Calculated properties

Q: What does r2SCAN give for TiZn3Ga3 in R-3m?
A: The electron-phonon resistivity at 300 K is 16 μΩ cm.

Q: What does PBEsol give for Au5Cu in P-3m1?
A: The electron-phonon resistivity at 300 K is 3 μΩ cm.

Q: What does r2SCAN give for Zr3In in P63/mmc?
A: The electron-phonon resistivity at 300 K is 56 μΩ cm.

Q: What does PBEsol give for MgSn3 in I4/mmm?
A: The electron-phonon resistivity at 300 K is 19 μΩ cm.